First-principles data

(120) Co$_4$Ir surface in I4/m, No. 87 by r2SCAN meta-GGA => work function φ 4.62 eV